Task: estimate the r²SCAN result for In(Sn) in tetragonal AlLa9Sn2 in P4/mmm, #123 (1 in 4).
Answer: length of lattice vector a 5.031 Å, c lattice constant 15.11 Å, average of the 12 shortest interatomic distances from the doping site 3.585 Å and ΔV/V (per-atom volumes) 0.267 %

Q: What does r²SCAN give for Mo12SnPb3 in Fm-3?
A: The ρ_calc is 11.55 g/cm^3, the average nearest-neighbor distance is 2.631 Å, the length of lattice vector a is 10.29 Å, the avg. distance from Sn to its 12 NNs is 2.851 Å and the avg. distance from Pb to its 12 NNs is 2.883 Å.

Q: What does r²SCAN give for a neutral Al vacancy (site 3 of 3) in Ga3Al3PAs5 in Pm (24-atom cell, from the pure elements) (remark: doubtful)?
A: The formation energy E_f is 4.39 eV.

Q: What does AM05 give for orthorhombic CoNi2W in Ama2, #40?
A: The density of states within about 0.4 eV of the Fermi energy is 0.806 states/eV per atom.

Q: What does r2SCAN+D3(BJ)+SOC give for the (11-20) surface of Ir7Rh2 in P-31m (4.7 Å film)?
A: The density of states within about 0.2 eV of the Fermi energy is 1.421 states/eV per atom.

Q: What does r²SCAN give for triclinic CHf3N2 in P-1, #2?
A: The length of lattice vector a is 3.221 Å, the lattice parameter b is 5.579 Å and the c lattice constant is 8.513 Å.

Task: estimate the r²SCAN result for Ti(Ta) in WC-type tantalum nitride (1 in 18).
Answer: substitutional energy -0.57 eV

Task: estimate the r²SCAN result for neutral He(i) in rhombohedral AgAl3Ti2 in R-3m, #166 (24-atom cell, from the pure elements) (remark: doubtful).
Answer: formation energy E_f 2.76 eV

Q: What does GGA-PBEsol give for a slab cut parallel to the (0001) plane of aluminum (about 14 Å thick, with Ti for the outermost Al)?
A: The density of states within about 0.2 eV of the Fermi energy is 0.951 states/eV per atom, the spin polarization near the Fermi level is 8.14 % and the max. atomic spin moment m_s is 0.531 Bohr magnetons.

Task: estimate the OFR2 result for neutral H(i) in trigonal AgF6KZr in P312, #149 (27-atom cell).
Answer: net spin magnetization integrated over the cell 1 Bohr magnetons and max. atomic spin moment m_s 0.252 Bohr magnetons

Q: What does MS-B86bl give for a neutral Pd-on-Ta antisite in Ta2Pd9Te in P4/mmm (24-atom cell, from the pure elements) (remark: doubtful: it includes the strain energy of another functional's geometry)?
A: The formation energy E_f is 1.20 eV.

Q: What does GGA-PBEsol give for Nb(In) in orthorhombic indium monosulfide (1 in 16) (remark: doubtful: the moment doesn't fit the electron count, so bands are partly filled on this k-mesh)?
A: The net spin magnetization integrated over the cell is 1.109 Bohr magnetons and the max. atomic spin moment m_s is 0.526 Bohr magnetons.